DFT results

Q: What does r2SCAN give for Au_Ga in rhombohedral ZnInGaO4 (zinc indium gallium oxide) [R3m] (ordered host, defect in charge state 0)?
A: The distance between Au and its 2 nearest O neighbours is 2.00 Å, the Au–O bond-stretching stiffness for each of the 2 O atoms closest to Au is 13.9 eV/Å², the d(Au–O) for the 3rd–4th nearest O atoms is 2.04 Å, the radial force constant per pair for the 3rd to 4th shortest Au–O distances is 10.6 eV/Å², the Au–O distance (5th nearest O atom) is 2.41 Å and the bond-stretching force constant k between Au and its 5th closest O atom is 1.3 eV/Å².

Task: estimate the PBEsol result for Au_In in bixbyite In2O3 (indium site of S6 point symmetry, defect with charge +2 e).
Answer: distance between Au and its 6 nearest O neighbours 2.03 Å and Au–O bond-stretching stiffness for each of the 6 O atoms closest to Au 11.3 eV/Å²

Q: What does r2SCAN give for Au_Al in sapphire (Al2O3) (relaxed off-site Au configuration, -2 charge state)?
A: The distance r(Au–O) to the 3 nearest O atoms adjacent to Au or to its site before relaxation is 2.08 Å, the k_stretch(Au–O) for the 3 nearest O neighbouring Au or its starting site is 10.6 eV/Å², the interatomic distance between Au and the 4th through 6th closest of the oxygen atoms adjacent to it or to its unrelaxed position is 2.66 Å and the longitudinal spring constant between gold and its 4th through 6th nearest oxygen atoms among the neighbors of its relaxed and initial positions is 2.3 eV/Å².

Task: estimate the r2SCAN result for Au on Sn's site in rutile SnO2 [P42/mnm] (charge +1).
Answer: distance between Au and its 6 nearest O neighbours 2.02 Å and Au–O bond-stretching stiffness for each of the 6 O atoms closest to Au 12.3 eV/Å²